Calculated properties

1. amorphous SiO2 with 4.1 OH per nm², carrying the product of O-H* + RuCp2 → O-Ru(C5H5)* + CpH, H2 adsorbed, 1.45 nm² cell: ωB97M-V//r²SCAN+rVV10 (remark: not checked against measurements; one patch of a glass that a learned potential made; the precursor's own reaction is doubtful; the slab has a lower form) molecular adsorption energy (negative if bound) -0.40 eV